Calculated properties

r2SCAN+SOC gives a neutral Zr vacancy in Hf2Zr2NbS10 in P-3m1 (45-atom cell) (remark: doubtful: the cells may differ in a second way, such as a distortion that only some of them made, so their differences needn't come from the stated change) a density of states within about 0.4 eV of the Fermi level of 0.114 states/eV per atom. r2SCAN predicts that a neutral Ga antisite on the Zr site in Zr2Pt2GaAl in No. 187 (36-atom cell) (remark: doubtful: the cells may differ in a second way, such as a distortion that only some of them made, so their differences needn't come from the stated change) has a density of states within about 0.4 eV of the Fermi level of 0.580 states/eV per atom. optB88-vdW gives Cr substituting for V in Nb2V2C3 in C2/m (25% Cr) a density of states within about 0.4 eV of the Fermi level of 0.508 states/eV per atom. HISS predicts that Br incorporated on the Se sublattice (site 1 of 3) in TaSn2S3Se3 in No. 156 (8.33% Br) has a density of states within about 0.4 eV of the Fermi level of 0.278 states/eV per atom. v2-sregTM predicts that Co incorporated on the Cu sublattice in PtCuTe4 in No. 10 (1 in 8) has a density of states within about 0.4 eV of the Fermi level of 0.492 states/eV per atom. PBEsol gives HfZr3NbN5 in Cm a density of states within about 0.4 eV of the Fermi level of 0.329 states/eV per atom. MS0 predicts that a neutral Pt antisite on the Ag site in PtAgCu6 in No. 123 (32-atom cell) has a density of states within about 0.4 eV of the Fermi level of 0.325 states/eV per atom. LDA predicts that the neutral Hf vacancy in HfZrCr4 in No. 216 (24-atom cell) has a density of states within about 0.4 eV of the Fermi level of 1.148 states/eV per atom.